Simulation summary

Compound & System & Theory & Remark & log10 of the forward rate coefficient in s⁻¹ at 200 °C & log10 of the forward rate coefficient in s⁻¹ at 300 °C & log10 of the forward rate coefficient in s⁻¹ at 400 °C \\
\hline
formation of 2 SiH₃_ads from Si₂H₆_ads on the Mo(110) surface initially covered with 2.3 × 10¹⁴ Cp per cm² & 1.75 nm² cell & harmonic transition-state theory on RPBE//rev-vdW-DF2 & an adsorbed state may be short-lived; it may split as it lands; the path may rise further; only an estimate, as no saddle converged; the reactant is unbound in this method, so this means little & 9.1 & 9.6 & 9.9 \\